{"compound": "Sb2O3", "space_group": "Pccn", "method": "SCAN", "remark": "doubtful: it includes the strain energy of another functional's geometry", "energy of formation [eV per atom]": -1.4, "experiment": "formation enthalpy -165.4 kcal/mol (orthorhombic)"}
{"compound": "Mg8S7Se", "space_group": "P3m1, trigonal", "system": "-1% [0001] uniaxial strain", "method": "DFT-PBEsol", "volume [Å³ per atom]": 23}
{"compound": "RuFeTe2Se2", "space_group": "P2/m", "system": "+1.5% biaxial strain in the (100) plane, other dimensions held", "method": "DFT-HSE06", "remark": "doubtful", "computed smallest direct gap [eV]": 0.973}
{"compound": "Fe2Co3Pt7Cu2", "space_group": "P4mm, tetragonal", "method": "PW91", "density of states within about 0.4 eV of the Fermi level [states/eV per atom]": 0.886, "spin polarisation near the Fermi level [%]": -40.51, "largest spin moment on one atom [μB]": 2.840}